Computed values

When ordered KPt2Se0.5S2.5 (No. 8) (at the lattice parameters of Rb2Pt4SeS5) is calculated with HSE06, the nearest-neighbor distance averaged over all atoms is 2.531 Å and the mean K-site bond distance (CN = 6) is 3.512 Å.

When TiMoNiRu5 (No. 25) (at the lattice parameters of TiMoNiAl5) is calculated with r²SCAN, the nearest-neighbor distance averaged over all atoms is 2.623 Å and the mean Ru-site bond distance (CN = 12) is 2.755 Å.